compound  symmetry  functional  binding energy of the indirect exciton with lattice screening [eV]  ground-state exciton binding energy including lattice screening [eV]  radius of the lowest excitonic state with phonon screening [Å]  relative drop in exciton E<sub>b</sub> due to ionic polarisation (lowest state, direct or indirect) [%]  upper phonon energy cutoff capturing nine-tenths of the lattice contribution to screening [meV]
SnF3  R-3  r2SCAN+rVV10  0.4399  0.4399  3.2  51  73